Calculated properties

low-density a-InGaZnO4 (ρ = 5.53 g/cm³), In atom (with a share of the trapped electrons; neighbours O at 2.07, 2.19 and 2.23 Å; nearest metal In at 2.93 Å; 2.23 Å from the defect) at an O vacancy holding one H (charge -1; as H on metal; the missing O was bonded to 3 In and 1 Ga; nearest metals Ga at 2.0 Å, In at 2.2 Å, In at 2.3 Å, In at 2.7 Å and In at 3.0 Å) by DFT (r2SCAN) (remark: a learned potential made the glass; metals trap two of the electrons, and in HSE06 such forms are almost never as stable as charge +1) -> defect-induced increase in the s-electron population of the atom's sphere 0.17